| Crystal | Case | Method | Remark | Result |
|---|---|---|---|---|
| gaseous AlCl2Br | name: bromodichloroaluminium | ωB97M-V//ωB97X-D3(BJ) | not checked against measurements | vertical electron affinity (VEA) 0.11 eV; adiabatic electron affinity (EA_a) 1.31 eV; negative-ion vertical detachment energy 2.52 eV |
| gaseous Mo(OH)3 | name: trihydroxomolybdenum | CCSD(T)//ωB97X-D3(BJ) | not checked against measurements; spin-contaminated | vertical electron affinity (VEA) 0.61 eV; adiabatic electron affinity (EA_a) 0.85 eV; negative-ion vertical detachment energy 0.97 eV |
| gaseous MnO2 | name: manganese dioxide | CCSD(T)//ωB97X-D3(BJ) | not checked against measurements; spin-contaminated | vertical electron affinity (VEA) 1.93 eV; adiabatic electron affinity (EA_a) 2.25 eV |
| gaseous Ru(OH) | name: hydroxoruthenium | CCSD(T)//ωB97X-D3(BJ) | not checked against measurements; not a one-electron transition, so may not be a spectrum's first strong band | vertical electron affinity (VEA) 1.13 eV |
| gaseous SiFI | name: fluoroiodosilylene | r²SCAN-D4//ωB97X-D3(BJ) | not checked against measurements | vertical electron affinity (VEA) 1.06 eV; adiabatic electron affinity (EA_a) 1.32 eV; negative-ion vertical detachment energy 1.45 eV |
| gaseous LuI2 | name: lutetium diiodide | ωB97M-V//ωB97X-D3(BJ) | not checked against measurements; probably a little low, as the bonds to iodine come out too short | vertical electron affinity (VEA) 1.76 eV; negative-ion vertical detachment energy 2.03 eV |
| gaseous CuCl(vtms) | name: chloro(vinyltrimethylsilane)copper | B2GP-PLYP-D3(BJ)//ωB97X-D3(BJ) | not checked against measurements | vertical electron affinity (VEA) 0.18 eV; adiabatic electron affinity (EA_a) 0.66 eV; negative-ion vertical detachment energy 1.03 eV |
| gaseous SiCl2 | name: silicon dichloride | r²SCAN-D4//ωB97X-D3(BJ) | not checked against measurements | vertical electron affinity (VEA) 1.07 eV; negative-ion vertical detachment energy 1.54 eV |